DFT results

We ran HSE06+D3(BJ) on a neutral vacancy on the S sublattice (v$_\text{S}$) (site 2 of 9) in Hf$_4$S$_9$TeV (P3m1) (45-atom simulation cell) and found that its D(E) averaged from about 0.4 eV below to about 0.4 eV above E$_F$ is 0.167 states/eV per atom, its near-E$_F$ spin polarization is 35.39 %, its total spin moment per cell is 6.309 Bohr magnetons and its maximum atom-resolved spin moment is 1.747 Bohr magnetons.